the reaction HCOOH* → COOH* + H* on Mo(110) precovered with 2.9 (CH3)3CN per nm², 1.75 nm² cell by harmonic transition-state theory on RPBE//rev-vdW-DF2 (remark: any barrier to entering the layer is left out) => log10 of the reaction probability per collision from the gas (300 °C, if the layer doesn't block it) -6.1
reaction RuCp2* → Ru(Cp)* + (Cp)* on Ru(0001) precovered with 3.8 CO per nm², surface cell area 1.59 nm² by harmonic transition-state theory on optB88-vdW//rev-vdW-DF2 (remark: the same calculation in rev-vdW-DF2 missed its lab check on clean surfaces' barriers; any barrier to entering the layer is left out; the saddle is mainly another motion than the bond's breaking; may be too fast, as any rise to the separated fragments isn't counted) => log10 of the reaction probability per collision from the gas (300 °C, if the layer doesn't block it) -2.6
the reaction CH3CH2I* → CH3CHI* + H* on Rh(111) precovered with 2.5 Me-amd per nm², 1.57 nm² cell, Me-amd: N,N'-dimethylacetamidinate by harmonic transition-state theory on r2SCAN+rVV10//rev-vdW-DF2 (remark: the same calculation in rev-vdW-DF2 missed its lab check on clean surfaces' barriers; the barrier may be too high, as the path starts above the reactants' lowest state; any barrier to entering the layer is left out; the slab's lower magnetic state isn't used) => log10 of the reaction probability per collision from the gas (300 °C, if the layer doesn't block it) -1.7
the reaction HCOOH* → HCO* + OH* on Ir(111) precovered with 1.9 hfac per nm², 1.61 nm² cell, hfac: hexafluoroacetylacetonate by harmonic transition-state theory on r2SCAN+rVV10//rev-vdW-DF2 (remark: the same calculation in rev-vdW-DF2 missed its lab check on clean surfaces' barriers; any barrier to entering the layer is left out) => log10 of the reaction probability per collision from the gas (300 °C, if the layer doesn't block it) -0.1
elementary step SiH₃CH₃* → SiH₂CH₃* + H* on TaSi₂(101̄2) (Si termination) with CH₃ pre-adsorbed at 7.9 per nm², surface cell area 1.53 nm² by harmonic transition-state theory on optB88-vdW//rev-vdW-DF2 (remark: the same calculation in rev-vdW-DF2 missed its lab check on clean surfaces' barriers; the layer has a lower arrangement that the search missed; the surface itself rearranges; counts from the reactant's rearranged layer; the top may be too high, as its layer is in a higher form than the reactant's; only an estimate, as no saddle converged) => log10 of the reaction probability per collision from the gas (300 °C, if the layer doesn't block it) -5.5
NbBr₅(a) → NbBr₄(a) + Br(a) on Si-terminated NbSi₂(101̄2) predosed to a coverage of 16.9 Nb atoms/nm², surface cell area 1.53 nm² by harmonic transition-state theory on rev-vdW-DF2 (remark: this method missed its lab check on clean surfaces' barriers; the surface itself rearranges; counts from the reactant's rearranged layer; the layer is metastable; only an estimate, as no saddle converged; may be too fast, as any rise to the separated fragments isn't counted) => log10 of the reaction probability per collision from the gas (300 °C) 0.0
elementary step ScBr₃* → ScBr₂* + Br* on Al₃Sc(111) (Al/Sc termination, Sc precoverage 10.3 nm⁻²), surface cell area 1.16 nm² by harmonic transition-state theory on rev-vdW-DF2 (remark: this method missed its lab check on clean surfaces' barriers; may be too fast, as any rise to the separated fragments isn't counted) => log10 of the reaction probability per collision from the gas (300 °C) 0.0
Si₃H₈* → SiH₃SiH₂SiH₂* + H* on Co/Si-terminated CoSi(100) with 3.4 preadsorbed CO per nm², surface cell area 1.17 nm² by harmonic transition-state theory on r2SCAN+rVV10//rev-vdW-DF2 (remark: the same calculation in rev-vdW-DF2 missed its lab check on clean surfaces' barriers; the slab's lower magnetic state isn't used) => log10 of the reaction probability per collision from the gas (300 °C, if the layer doesn't block it) 0.0
the reaction Sc(Me-amd)Cp2* → Sc(CH3NC(CH3)NCH2)Cp2* + H* on Sc/Si-terminated ScSi(010) (axes c < a < b), Me-amd: N,N'-dimethylacetamidinate by harmonic transition-state theory on optB88-vdW//rev-vdW-DF2 (remark: the same calculation in rev-vdW-DF2 missed its lab check on barriers; further bonds break past the saddle) => log10 of the reaction probability per collision from the gas (300 °C) 0.0
reaction AlH3(N(CH3)3)* → AlH2(N(CH3)3)* + H* on Al/Ir-terminated IrAl(110) precovered with 2.9 CH2CHCH2 per nm², surface cell area 1.02 nm² by harmonic transition-state theory on optB88-vdW//rev-vdW-DF2 (remark: the same calculation in rev-vdW-DF2 missed its lab check on clean surfaces' barriers; only an estimate, as no saddle converged; may be too fast, as any rise to the separated fragments isn't counted) => log10 of the reaction probability per collision from the gas (300 °C, if the layer doesn't block it) 0.0
reaction Cu(P(CH3)3)(acac)* → Cu(acac)* + P(CH3)3* on Al-terminated θ-CuAl2(001) precovered with 15.9 Al per nm², 1.83 nm² cell, acac: acetylacetonate by harmonic transition-state theory on RPBE//rev-vdW-DF2 (remark: may be too fast, as any rise to the separated fragments isn't counted) => log10 of the reaction probability per collision from the gas (300 °C) -0.8
the reaction Ru(chd)(CO)3* → Ru(CO)3* + chd* on Al-terminated RuAl(100) precovered with 14.9 Al per nm², 1.61 nm² cell, chd: 1,3-cyclohexadiene by harmonic transition-state theory on r2SCAN+rVV10//rev-vdW-DF2 (remark: the same calculation in rev-vdW-DF2 missed its lab check on clean surfaces' barriers; the layer is metastable; DFT didn't follow the whole path; may be too fast, as any rise to the separated fragments isn't counted) => log10 of the reaction probability per collision from the gas (300 °C) 0.0
dissociation of SiH₃N(CH₃)₂* into SiH₂N(CH₃)₂* and H* on the Si-terminated C54 TiSi₂(111) surface precovered with 13.2 F atoms/nm², surface cell area 1.36 nm² by harmonic transition-state theory on optB88-vdW//rev-vdW-DF2 (remark: the same calculation in rev-vdW-DF2 missed its lab check on clean surfaces' barriers; the layer has a lower arrangement that the search missed; the barrier may be too high, as the path starts above the reactants' lowest state; the surface itself rearranges; counts from the reactant's rearranged layer; the top may be too high, as its layer is in a higher form than the reactant's; the search may have missed a lower arrangement of the layer; may include a further rebuilding of the surface; the layer is metastable; any barrier to entering the layer is left out; may be too fast, as any rise to the separated fragments isn't counted) => log10 of the reaction probability per collision from the gas (300 °C, if the layer doesn't block it) -1.0
SiH₄* → SiH₃* + H* on Si-terminated IrSi(011) (b < a < c) with 8.9 Cl nm⁻² preadsorbed, surface cell area 1.57 nm² by harmonic transition-state theory on rev-vdW-DF2 (remark: this method missed its lab check on clean surfaces' barriers; any barrier to entering the layer is left out) => log10 of the reaction probability per collision from the gas (300 °C, if the layer doesn't block it) -5.2
reaction Mo((CH3)3CN)2(N(CH3)2)2* → Mo((CH3)3CN)2(N(CH3)2)* + N(CH3)2* on Si-terminated tetragonal MoSi2(112) precovered with 1.8 (CH3)3CN per nm², surface cell area 1.65 nm² by harmonic transition-state theory on RPBE//rev-vdW-DF2 (remark: the barrier may be far too high, as the path may not begin at the reactant's lowest pose; the surface itself rearranges; the layer rearranges into a higher form than its reference, and a lower one may exist; may be too fast, as any rise to the separated fragments isn't counted) => log10 of the reaction probability per collision from the gas (300 °C, if the layer doesn't block it) -46.5
SiHCl₃(a) → SiCl₃(a) + H(a) on Si-terminated Mo₃Si(110) predosed to a coverage of 14.8 F atoms/nm², surface cell area 1.35 nm² by harmonic transition-state theory on r2SCAN+rVV10//rev-vdW-DF2 (remark: the same calculation in rev-vdW-DF2 missed its lab check on clean surfaces' barriers; the layer has a lower arrangement that the search missed; the surface itself rearranges; counts from the reactant's rearranged layer; the top may be too high, as its layer is in a higher form than the reactant's; may include a further rebuilding of the surface; the barrier may be too low, as DFT didn't follow the whole path) => log10 of the reaction probability per collision from the gas (300 °C, if the layer doesn't block it) -11.7
the reaction SiH3CH3* → CH3* + SiH3* on Si-terminated CoSi2(111) precovered with 6.3 CH2CHCH2 per nm², 1.12 nm² cell by harmonic transition-state theory on rev-vdW-DF2 (remark: this method missed its lab check on clean surfaces' barriers; the barrier may be too high, as the path starts above the reactants' lowest state; a structure isn't fully relaxed; the surface itself rearranges; the layer rearranges into a higher form than its reference, and a lower one may exist; the search may have missed a lower arrangement of the layer; the barrier may be too low, as DFT didn't follow the whole path) => log10 of the reaction probability per collision from the gas (300 °C, if the layer doesn't block it) -29.5
reaction Ni(iPr-amd)2* → Ni(CH3CH(CH3)NC(CH2)NCH(CH3)CH3)(iPr-amd)* + H* on Ni/Si-terminated NiSi(111) precovered with 0.6 iPr-amd per nm², 1.54 nm² cell, iPr-amd: N,N'-diisopropylacetamidinate by harmonic transition-state theory on optB88-vdW//rev-vdW-DF2 (remark: the same calculation in rev-vdW-DF2 missed its lab check on clean surfaces' barriers; may be too fast, as any rise to the separated fragments isn't counted) => log10 of the reaction probability per collision from the gas (300 °C, if the layer doesn't block it) 0.0